magnesium and hafnium co-doped AlN, hexagonal BN-like polymorph with planarity enforced, 8.33% and 8.33% of cation sites respectively, clamped to the wurtzite phase's (0001) plane at +2% biaxial strain, one quasi-random Al40Mg4Hf4N48 cell by r²SCAN+rVV10 => effective coordination number of N 3.9, mean bond length of N 1.904 Å
lithium and zirconium co-doped GaN, hexagonal BN-like polymorph with planarity enforced, 8.33% and 16.7% of cation sites respectively, stress-free, one quasi-random Ga36Zr8Li4N48 cell by r²SCAN+rVV10 => effective coordination number of N 3.9, mean bond length of N 2.000 Å
Sr-Sn codoped zincblende GaN with 16.7% and 16.7% of the cations replaced, respectively, stress-free, one quasi-random Ga32Sr8Sn8N48 cell by r²SCAN+rVV10 => effective coordination number of N 3.4, mean bond length of N 1.993 Å
Ca-Sn codoped zincblende GaN with 8.33% and 8.33% of the cations replaced, respectively, stress-free, one quasi-random Ga40Ca4Sn4N48 cell by r²SCAN+rVV10 => effective coordination number of N 3.8, mean bond length of N 1.969 Å
rock salt GaN with Be on 4.17% of the cation sites and Sn on 4.17% of the cation sites, stress-free, one quasi-random Ga44Be2Sn2N48 cell by r²SCAN+rVV10 => effective coordination number of N 5.6, mean bond length of N 2.087 Å
B-Gd codoped zincblende AlN with 16.7% and 16.7% of the cations replaced, respectively, stress-free, one quasi-random Al32B8Gd8N48 cell by r²SCAN+rVV10 => effective coordination number of N 2.6, mean bond length of N 1.757 Å
(Be, Si)-codoped GaN in the rocksalt structure (25% and 25% of cation sites, respectively), stress-free, one quasi-random Ga24Be12Si12N48 cell by r²SCAN+rVV10 => effective coordination number of N 4.2, mean bond length of N 1.905 Å
Mg-Ta codoped zincblende GaN with 4.17% and 2.08% of the cations replaced, respectively, stress-free, one quasi-random Ga45Mg2TaN48 cell by r²SCAN+rVV10 => effective coordination number of N 4.0, mean bond length of N 1.949 Å